Calculated properties

Ba2MoO4 (I4/mmm) was studied in r2SCAN, where its formation energy equals -2.67 eV atom⁻¹.
A tungsten substitutional on niobium in Zr2Ti2NbN5 (R-3m) (1 out of 4) was studied in PET-MAD-S 1.6 (machine-learned potential), where its ΔE_sub equals 2.65 eV.